Computed values

AlHI2 (space group P21) was studied in DFT-HSE06, where its calculated lowest direct bandgap equals 3.66 eV and its calculated band gap with SOC equals 3.47 eV.